Simulation summary

vacancy on the Si site near the interface of SiO$_{2}$ and relaxed Si$_{0.5}$Ge$_{0.5}$ (001), 3.3 Å into the Si0.5Ge0.5 from interface 2, at a site bonded to 2 Ge + 2 Si by TASK (remark: one site in one model; a nearby site is lower; a lower state of another sort isn't counted; the same calculation in HSE06 missed its lab check) → -1/-2 CTL relative to the Si$_{0.5}$Ge$_{0.5}$ VBM 0.79 eV